Calculated properties

[PET-OMAD-S (machine-learned potential)] ordered Mg₀.₅Hg₀.₅S [No. 26]: lowest optical phonon at the zone centre (negative if imaginary) = 21.21 cm⁻¹, mean lattice thermal conductivity at 300 K = 1.428 W/(m K), mean lattice thermal conductivity at 300 K with a single isotope of each element = 1.444 W/(m K)